Computed values

[BLYP+D3(BJ)] CdI2, Ga-for-Cd substitution (GaCd) in a sheet, 1 in 12: net spin magnetization integrated over the cell = 0.999 μ_B, largest local magnetic moment (spin contribution) = 0.267 μ_B